First-principles data

| Formula | Space group | Method | Volume [Å³/atom] |
|---|---|---|---|
| Ag₄In₃Ga(SeO₄)₈ | C2/m | r2SCANh | 14 |
| GdCuZn₂ | Pnma | r2SCAN+rVV10 | 17 |
| Ti₄SiN₃ | P6₃/mmc | r2SCAN | 11 |
| CuIn₁₅Te₈S₁₆ | Cm | HSEsol | 31 |